First-principles data

Crystal & Space group & Theory & Result \\
\hline
PtNa & P6_3/mmc, no. 194 & r2SCAN+rVV10 & density 9.41 g/cc; energy relative to the most stable decomposition products 82 meV/atom; cohesive energy per atom 3.81 eV per atom; density of states at the Fermi energy 0.32 per eV per atom \\
Mo2O3 & R-3c, no. 167 & hybrid DFT (HSE06) & density 7.78 g/cc \\
MoYC2 & Pnma, no. 62 & DFT (r2SCAN) & density 6.66 g/cc; energy relative to the most stable decomposition products 29 meV/atom; cohesive energy per atom 6.61 eV per atom; density of states at the Fermi energy 0.33 per eV per atom \\
KNaFeO(PO4) & Ama2 & DFT (r2SCAN) & volume 16 A^3/atom \\
Be12Ti4Zr5Te3 & P-62m, no. 189 & DFT (r2SCAN) & volume 15 A^3/atom \\
ReP2O7 & R-3, no. 148 & r2SCANh & net magnetic moment μ 0.0 μB/atom \\
SiOS & Pm & hybrid DFT (HSE06) & calculated minimum vertical gap between the valence and conduction bands 4.57 eV \\
Be3As2 & I41/acd & DFT (r2SCAN) & volume 15 A^3/atom \\
CaFeNiAs2 & I-4m2 & DFT (r2SCAN) & formation energy per atom -0.6 eV per atom \\
Fe2CaB6 & Immm, no. 71 & DFT (r2SCAN) & maximum local magnetic moment 1.44 μ_B; μ0M 0.00 T; Fermi-level spin polarization magnitude 0.0 %; energy gain of the FM state over the most stable alternative spin configuration -66 meV per magnetic atom \\
Cu2Li13N5 & P6/mmm, no. 191 & the RPA on formation and cohesion (on PBEsol's orbitals) & RPA formation energy -0.39 eV per atom; cohesive energy in the random-phase approximation 2.87 eV per atom \\
AlLa3O6 & Cmc2_1, no. 36 & hybrid DFT (HSE06) & calculated energy band gap 5.8 eV \\